First-principles data

monoclinic zirconium(IV) oxide, Y_Zr-Ti_Zr, charge 0, spin 1/2, about C1 symmetry, nucleus: Zr with 7 O at 2.01 to 2.35 Å, 2.19 Å from the atom with the most spin by PBEsol on HSE06 geometries (remark: a lower, rearranged state exists) → CQ(⁹¹Zr) -37.1 MHz, net unpaired spin inside the atomic Voronoi polyhedron -0.011 electrons
HfZrO4 (hafnium zirconate) (space group Pc), Sc_Hf-C_O, polar orthorhombic phase, Hf and Zr in alternate (001) planes, charge +2, spin 1/2, on the O site with 1 Hf and 2 Zr at a mean 2.11 Å, about C1 symmetry, nucleus: Zr with 7 O at 2.09 to 2.26 Å, 3.21 Å from the atom with the most spin by r2SCAN on HSE06 geometries (remark: the sign means little, as η is near 1) → CQ(⁹¹Zr) 20.4 MHz